Computed values

[MS1] tetragonal Sc2Te3 (space group I4_1md, #109) (remark: doubtful): hole effective mass m_h* harmonically averaged over directions = 1.800 m_0
[DFT-PBEsol] monoclinic BaSrSe4Te2 (space group P2_1, #4), SL with (m, n) = (2, 2) (remark: doubtful): hole effective mass m_h* harmonically averaged over directions = 0.322 m_0